Simulation summary

When Ag(100)/single-layer MoSSe (Se side down) is calculated with r2SCAN+rVV10 with HSE06 band edges (remark: this method failed a lab check: a barrier's change between two contacts, against spectra), the electron Schottky barrier is 0.661 eV and the hole Schottky barrier is 1.29 eV.
When P42/mnm RuO2(110) on F-43m CuI(110) is calculated with r2SCAN+rVV10 with HSE06 band edges (remark: this method failed a lab check: a barrier's change between two metals on one substrate), the electron Schottky barrier is 1.98 eV and the hole Schottky barrier is 0.575 eV.
We ran r2SCAN+rVV10 with HSE06 band edges on Mo(110) on top of c-BN(110) (remark: this method failed a lab check: a barrier's change between two metals on one substrate) and found that its electron Schottky barrier is 3.00 eV and its hole Schottky barrier is 2.80 eV.
When Pm-3m RuAl(110) on F-43m BeTe(110) is calculated with r2SCAN+rVV10 with HSE06 band edges (remark: this method failed a lab check: a barrier's change between two metals on one substrate), the electron Schottky barrier is 1.27 eV and the hole Schottky barrier is 1.11 eV.
When Ir(001) on Li2O(111) (antifluorite structure) is calculated with r2SCAN+rVV10 with HSE06 band edges, the electron Schottky barrier is 4.05 eV.
We ran r2SCAN+rVV10 with HSE06 band edges on Ti5Se4(100) on top of AlN(10-10), fit 2 (remark: this method failed a lab check: a barrier's change between two metals on one substrate) and found that its electron Schottky barrier is 2.68 eV and its hole Schottky barrier is 2.97 eV.
We ran r2SCAN+rVV10 with HSE06 band edges on I4/mmm ZrH2(101) on P42/mnm ZnF2(101) (remark: this method failed a lab check: a barrier's change between two metals on one substrate) and found that its electron Schottky barrier is 1.61 eV and its hole Schottky barrier is 4.54 eV.
We ran r2SCAN+rVV10 with HSE06 band edges on P63/mmc Tl(0001) on P63/mmc BN(0001) (remark: this method failed a lab check: a barrier's change between two metals on one substrate) and found that its electron Schottky barrier is 2.18 eV and its hole Schottky barrier is 3.34 eV.
When YH2(111) on top of SrS(100) is calculated with r2SCAN+rVV10 with HSE06 band edges (remark: this method failed a lab check: a barrier's change between two metals on one substrate), the electron Schottky barrier is 0.388 eV and the hole Schottky barrier is 3.03 eV.
When Fm-3m Au(100) on Fm-3m NaBr(100) is calculated with r2SCAN+rVV10 with HSE06 band edges (remark: this method failed a lab check: a barrier's change between two metals on one substrate), the electron Schottky barrier is 2.75 eV and the hole Schottky barrier is 2.58 eV.
When the Ir(001)/TiO2(101) (anatase structure) interface is calculated with r2SCAN+rVV10 with HSE06 band edges, the electron Schottky barrier is 0.443 eV.
When SrNbO3(100) on top of MgAl2O4(110) is calculated with r2SCAN+rVV10 with HSE06 band edges (remark: this method failed a lab check: a barrier's change between two metals on one substrate), the electron Schottky barrier is 2.38 eV and the hole Schottky barrier is 4.89 eV.
When Cu(100) on top of orthorhombic SrZrO3(010) is calculated with r2SCAN+rVV10 with HSE06 band edges (remark: this method failed a lab check: a barrier's change between two metals on one substrate), the electron Schottky barrier is 1.69 eV and the hole Schottky barrier is 3.62 eV.
We ran r2SCAN+rVV10 with HSE06 band edges on Ti(10-11) on top of Bi12GeO20(110) (remark: this method failed a lab check: a barrier's change between two metals on one substrate) and found that its electron Schottky barrier is 1.11 eV and its hole Schottky barrier is 2.26 eV.
When TiH2(101) on top of AlN(11-20) is calculated with r2SCAN+rVV10 with HSE06 band edges (remark: this method failed a lab check: a barrier's change between two metals on one substrate), the electron Schottky barrier is 2.37 eV and the hole Schottky barrier is 3.27 eV.
We ran r2SCAN+rVV10 with HSE06 band edges on ScS(100) on top of Y3GaO6(110) (remark: this method failed a lab check: a barrier's change between two metals on one substrate) and found that its electron Schottky barrier is 1.02 eV and its hole Schottky barrier is 4.41 eV.
We ran r2SCAN+rVV10 with HSE06 band edges on Fm-3m Al(100) on P63/mmc CuScO2(11-20) (remark: this method failed a lab check: a barrier's change between two metals on one substrate) and found that its electron Schottky barrier is 1.29 eV and its hole Schottky barrier is 2.36 eV.
We ran r2SCAN+rVV10 with HSE06 band edges on NbPd3(101) on top of hexagonal BN(0001) (remark: this method failed a lab check: a barrier's change between two metals on one substrate) and found that its electron Schottky barrier is 1.84 eV and its hole Schottky barrier is 3.67 eV.
When Co2FeAl(111) on top of hexagonal BN(0001) is calculated with r2SCAN+rVV10 with HSE06 band edges (remark: this method failed a lab check: a barrier's change between two metals on one substrate), the electron Schottky barrier is 1.91 eV and the hole Schottky barrier is 3.61 eV.
When the Zr(0001)/La2O3(0001) (A-type sesquioxide structure) interface is calculated with r2SCAN+rVV10 with HSE06 band edges, the electron Schottky barrier is 1.07 eV.
When Pt(110) on top of CaTiO3(010), fit 4 is calculated with r2SCAN+rVV10 with HSE06 band edges (remark: this method failed a lab check: a barrier's change between two metals on one substrate), the electron Schottky barrier is 0.867 eV and the hole Schottky barrier is 3.06 eV.
We ran r2SCAN+rVV10 with HSE06 band edges on Fm-3m HoTe(100) on Fm-3m MgO(100) (remark: this method failed a lab check: a barrier's change between two metals on one substrate; 4f levels left out) and found that its electron Schottky barrier is 3.89 eV and its hole Schottky barrier is 2.80 eV.
We ran r2SCAN+rVV10 with HSE06 band edges on AuIn2(111)/single-layer SnSe (remark: this method failed a lab check: a barrier's change between two contacts, against spectra) and found that its electron Schottky barrier is 0.656 eV and its hole Schottky barrier is 0.889 eV.
We ran r2SCAN+rVV10 with HSE06 band edges on Co2FeAl(110) on top of MoO3(100) (remark: this method failed a lab check: a barrier's change between two metals on one substrate) and found that its electron Schottky barrier is 0.223 eV and its hole Schottky barrier is 2.98 eV.